With r²SCAN, we obtain for Cu₄Si₂Zr (space group P4₂/mnm) a net magnetic moment of 0.00 μB/atom.

With r²SCAN, we obtain for Sc5Se4S (space group I4/m) a net magnetic moment of 0.00 μB/atom.

Calculations on Mg₂Y Laves phase with r²SCAN yield a net magnetic moment of 0.00 μB/atom.

Calculations on TiOF (space group P4/mmm) with r2SCAN+D4 (remark: the magnetic order is undecided) yield a net magnetic moment of 0.00 μB/atom.

With r2SCAN+rVV10, we obtain for La₃SrTe₄ (space group R3̄m) a net magnetic moment of 0.00 μB/atom.

With r²SCAN, we obtain for O₁₁Sr₄V₄ (space group Cmmm) a net magnetic moment of 0.00 μB/atom.

Calculations on Cu₃GaS₄ (space group I4̄2m) with HSE06 yield a net magnetic moment of 0.19 μB/atom.

With r²SCAN, we obtain for Ca5Al2 (space group Ibam) a net magnetic moment of 0.00 μB/atom.

Calculations on O₈Ta₃ (space group Pmc2₁) with HSE06 (remark: the magnetic order is undecided) yield a net magnetic moment of 0.00 μB/atom.

Calculations on AgHg2InSe4 (space group Cm) with r²SCAN yield a net magnetic moment of 0.00 μB/atom.

Calculations on MoScSi (space group Pnma) with r²SCAN yield a net magnetic moment of 0.00 μB/atom.

With r²SCAN, we obtain for Mg₃Ni₂O₆ (space group C2/m) a net magnetic moment of 0.00 μB/atom.

Calculations on InNb₃O₉ (space group P2₁) with PBEsol yield a net magnetic moment of 0.00 μB/atom.

Calculations on As₂STe₂ (space group R3̄m) with r2SCAN+rVV10 yield a net magnetic moment of 0.00 μB/atom.

With r²SCAN, we obtain for ErMgTl (space group P6̄2m) (remark: 4f moments left out) a net magnetic moment of 0.00 μB/atom.

With r2SCANh, we obtain for palmierite-type Ba₃O₈V₂ a net magnetic moment of 0.00 μB/atom.